formula  space group  system  functional  remark  result
TiVSn<sub>2</sub>S<sub>8</sub>  P2/m  +1% biaxial strain in the (001) plane  r²SCAN+D3(BJ)  -  average DOS within approximately ±0.4 eV of the Fermi level 0.273 states/eV per atom; spin polarisation near the Fermi level 59.29 %; highest spin moment of any atom 1.136 Bohr magnetons; elastic strain energy 1.010 meV per atom; average in-plane normal stress (+ tensile, − compressive) 0.874 GPa
ordered GaTe<sub>0.5</sub>Se<sub>0.5</sub>  Ima2  -1.5% biaxial strain in the (001) plane  r²SCAN  -  elastic strain energy 2.271 meV per atom; average in-plane normal stress (+ tensile, − compressive) -0.859 GPa
Cu2Al5  I4/mmm  -2.25% biaxial strain in the (100) plane  GGA-PBEsol  -  average DOS within approximately ±0.2 eV of the Fermi level 0.355 states/eV per atom; elastic strain energy 5.526 meV per atom; average in-plane normal stress (+ tensile, − compressive) -2.277 GPa
CaAu2SiS4  I222  -  HSE06  -  computed band-gap energy 2.3 eV
AuTaBr6  R-3  at 2 GPa  HSE06  -  mean atomic volume 27 Å3/atom
Co<sub>3</sub>Si  Pm-3m  spins alternating (111) planes  GGA-PBEsol  -  D<sub>calc</sub> 8.405 g/cm3; average nearest-neighbor distance ⟨d<sub>NN</sub>⟩ 2.428 Å
ordered Cd<sub>0.8</sub>Hg<sub>0.2</sub>Te<sub>0.4</sub>Se<sub>0.6</sub>  Cm  +3% biaxial strain in the (100) plane  GGA-PBEsol  doubtful: the gap is so narrow that the bands may be crossed or inverted  computed smallest valence-to-conduction band gap at the same k-point 0.059 eV
ScGaWO<sub>6</sub>  P-31c  -  vdW-DF-cx  doubtful: it includes the strain energy of another functional's geometry  ΔH<sub>f</sub> -2.7 eV per atom